| compound | system | method | remark | H-La separation at the saddle point (bond formed in the reaction) [Å] | Si-F separation at the saddle point (bond formed in the reaction) [Å] | silicon-hydrogen distance in the transition-state geometry, for the bond that breaks [Å] | F–La distance at the saddle point, shorter of two bonds broken by the reaction [Å] | F-La distance at the transition state, a bond that the reaction breaks, longer of two [Å] | lower bound on the imaginary frequency of the transition state [cm-1] |
|---|---|---|---|---|---|---|---|---|---|
| LaF3(0001) | ligand transfer F* + SiHCl(CH3)2 → H* + SiFCl(CH3)2, which hands H to a top La atom (originally bonded to 9 F), A = 1.33 nm² per surface cell | r2SCAN+rVV10 | the saddle covers only a later part of the step | 2.41 | 1.63 | 2.32 | 2.66 | 4.54 | 101 |